Formula & Space group & Case & Functional & Remark & Result \\
\hline
breaking of the Si-N bond by H$_{2}$PO$_{4}$⁻(aq) in SiN_x modeled as the cluster Si(NH$_{2}$)(OH)$_{2}$-NHSiH$_{3}$ & - & plus 3 explicit H2O, etchant conc. 1 M, proceeding associatively & r2SCAN-D4/SMD//B3LYP-D4 & this method missed its lab check; probably overstates the barrier, as another protonated group would leave first; ωB97M-V's Si-N barriers are far below those from measured etch rates & Δ‡G at 25 °C (greatest increase from the reactants or any preceding local minimum) 32.7 kJ/mol; lg(k/s⁻¹) per bond from Eyring theory at 25 °C and c(etchant) = 1 mol/L 7.1 \\
(0001)-oriented β-Si$_{3}$N$_{4}$ capped with F and NH at respective areal densities of 6.0 and 6.0 per nm² & - & etch step (*N)SiF3 + H(g) → *NH + SiF3(g) (H• breaking the last Si-N back bond, from the N side; once the site has reacted with 2 HF), cell area 1.50 nm² & RPBE//r2SCAN+rVV10 & not checked against measurements & E(separated products) − E(separated reactants) -0.69 eV \\
monoclinic hafnium dioxide & P2$_{1}$/c & tellurium at the oxygen position, charge -1, spin 1/2, on the O site with 3 Hf at a mean 2.08 Å, about C1 symmetry, nucleus: Hf with 7 O at 2.05 to 2.28 Å, 5.45 Å from the atom with the most spin & DD-PBE0 on HSE06 geometries & hardly checked against measurements for such a metal; the orbital term is left out, and may be large; the isotropic part lacks core polarization & isotropic hyperfine coupling constant of ¹⁷⁷Hf 8.98 MHz; ¹⁷⁷Hf anisotropic hyperfine parameter b (A∥ = a + 2b) -0.25 MHz \\
first transition state in the aqueous cleavage of the Si-O bond of SiF3-OHf(OH)3 (a cluster model of a silicate of Hf) by H3PO4 & - & 3 further explicit waters, etchant at 1 mol/L, associative path; at this point: Si-O forms & ωB97M-V/SMD//B3LYP-D4 & - & Wiberg bond index of the Si–O bond to the leaving group 0.84; partial charge on the central Si from IAO population analysis 2.05 e; IAO charge on the leaving O -0.95 e; Wiberg bond order (WBO) of the forming silicon–oxygen bond 0.18 \\